DFT results

[r2SCAN+U] CuNi2O4 [Fd-3m]: Re εr at 633 nm wavelength = -1.7
[r2SCAN] Mo5Ge3C [P63/mcm]: Re εr at 633 nm wavelength = -0.05
[r2SCAN] Ba3Ta4O12 [Im-3m]: Re εr at 633 nm wavelength = 0.51, absorptive part ε2 of the complex permittivity for 633 nm light = 0.22
[r2SCAN] V3PtC [R-3m]: Re εr at 633 nm wavelength = 4.0, absorptive part ε2 of the complex permittivity for 633 nm light = 24
[r2SCAN] L21 Co2MnGe: absorptive part ε2 of the complex permittivity for 633 nm light = 9.9
[r2SCAN] TaFe4Pt [F-43m]: Re εr at 633 nm wavelength = -0.76
[r2SCAN] Ta3Ni2Si [Fd-3m]: Re εr at 633 nm wavelength = -0.97
[r2SCAN] Fe4CoSiB2 [I4/mcm]: Re εr at 633 nm wavelength = 1.9
[r2SCAN+U] Ni2InO4 [Fd-3m]: Re εr at 633 nm wavelength = -0.64, absorptive part ε2 of the complex permittivity for 633 nm light = 1.1
[r2SCAN] TmNi2Ge2 [I4/mmm]: Re εr at 633 nm wavelength = -0.85
[r2SCAN] Ni3Pt2 [R-3m]: Re εr at 633 nm wavelength = -19, absorptive part ε2 of the complex permittivity for 633 nm light = 23
[r2SCAN] CoPt5 [Cmmm]: Re εr at 633 nm wavelength = -18, absorptive part ε2 of the complex permittivity for 633 nm light = 28
[r2SCAN+U] Ni3O4 [Fd-3m]: Re εr at 633 nm wavelength = -0.63
[r2SCAN] La2RhCu [P21/m]: Re εr at 633 nm wavelength = -0.48
[r2SCAN] PrCuPb [P63/mmc]: Re εr at 633 nm wavelength = 0.73